Task: estimate the HISS+SOC result for CdZn4Se2Te3 (R3m) (+1% uniaxial strain along [1-100]).
Answer: calculated band gap E_g 1.16 eV